DFT results

ωB97M-V/SMD//B3LYP-D4 gives the process H₂O + Ge(OH)₂(GeH₃)₂ → GeH₄ + Ge(OH)₃(GeH₃) in the aqueous phase (pure water as a continuum only, non-dissociated solutes at 1 mol/L) (remark: checked against only a few measurements) a reaction Gibbs energy ΔrG at 25 °C of -26.6 kJ/mol and an Eel(products) − Eel(reactants) of -6.7 kJ/mol.

r2SCAN+rVV10 gives the reaction Ru(EtCp)2 → C14H17Ru* + H* (by C-H scission; Ru(EtCp)2 = bis(ethylcyclopentadienyl)ruthenium) at a full inhibitor layer of (dimethylamino)trimethylsilane (bound by SiMe3(NMe2) → SiC5H14N* + ½ H2; 1.9 per nm²) on bare Ru(0001) slab (surface cell area 1.57 nm²) (remark: not checked against measurements; the inhibitors move aside, over an unknown barrier; the top may be a constrained point on the way into the layer) a transition-state energy relative to the separated reactants of -0.24 eV and an inhibitor-induced shift in transition-state energy (inhibited minus uninhibited surface, each at its best site) of 2.05 eV.

ωB97M-V/C-PCM//B3LYP-D4 predicts that the aqueous reaction H3PO4 + Ti(OH)2(OOH)(NHTi(OH)3) → Ti(OH)2(OOH)(OP(O)(OH)2) + Ti(OH)3(NH2) (undissociated molecules at 1 mol/L in pure water, no explicit solvent) (remark: checked against only a few measurements) has a reaction Gibbs energy ΔrG at 25 °C of -76.3 kJ/mol.

r2SCAN+rVV10 gives the reaction HfCl4 → HfCl3* + Cl* at a full inhibitor layer of pivalic acid (bound by tBuCOOH → C5H9O2* + ½ H2; 3.4 per nm²), less one molecule per cell, on bare Cu(111) slab (surface cell area 1.48 nm²) (remark: not checked against measurements; the inhibitors move aside, over an unknown barrier) a transition-state energy relative to the separated reactants of -1.94 eV, an activation barrier relative to the adsorbed state of 0.39 eV, an inhibitor-induced shift in transition-state energy (inhibited minus uninhibited surface, each at its best site) of -0.83 eV and an energy of the adsorbed products relative to the separated reactants of -2.30 eV.